Simulation summary

L12 Ni$_{3}$Si by SCAN+rVV10 -> electronic density of states near the Fermi level (within about 0.2 eV) 0.542 states/eV per atom, Fermi-surface average of v$_{F}$ 1.575 10⁵ m/s
GdScSi in I4/mmm, (100) surface, 4.2 Å film by PBEsol+SOC -> specific surface energy 1.26 J/m^2